Within r2SCAN, YB3C3 (Pm-3n) is found to have a bulk modulus B_0 of 263 GPa.
Cu4FeTiO6 (#2) was studied in r2SCAN+U, where its bulk modulus B_0 equals 118 GPa.